Calculated properties

Calculations on HfSSe (space group P3m1) with PBE yield a calculated band gap E<sub>g</sub> of 0.6 eV.